[ωB97X-D3(BJ)] gaseous V(NHMe)4⁻, triplet, anion of: tetrakis(methylamido)vanadium: V-N distance (center to ligand) = 1.963 Å, smallest N-V-N angle = 99 degrees, largest N-V-N angle = 130 degrees